BuOH adsorbed on hydroxylated α-Al2O3(0001), with 15.3 bridging OH per nm², coverage 0.73 per nm², intact by r2SCAN+rVV10 (remark: not checked against measurements) => adsorption energy (negative if bound) -0.96 eV
amorphous SiO$_2$ bearing 4.1 OH per nm², with adsorbed HCHO, molecularly adsorbed at 0.69 per nm² by rev-vdW-DF2//r2SCAN+rVV10 (remark: the same calculation in r2SCAN+rVV10 missed its lab check; one small patch, and a learned potential made the glass; the surface is metastable, as it has a lower form; at best metastable, as a reacted form is lower in r2SCAN+rVV10) => adsorption energy (negative if bound) -0.69 eV
N$_2$H$_4$ adsorbed on the Rh(111) surface precovered with 2.0 × 10^14 CH$_2$CHCH$_2$/cm², 1.01 nm² surface supercell by r2SCAN+rVV10//rev-vdW-DF2 (remark: the same calculation in rev-vdW-DF2 missed its lab check on clean surfaces; the slab's lower magnetic state isn't used) => adsorption energy E$_{ads}$ (negative = bound) -1.36 eV, change in adsorption energy relative to the clean surface (positive = weaker binding) 0.40 eV
NH$_3$ on Ge(100)-(2×1) with each dimer atom capped by a single Cl, molecularly adsorbed at 0.78 per nm² by r2SCAN+rVV10 (remark: not checked against measurements) => adsorption energy (negative if bound) -0.46 eV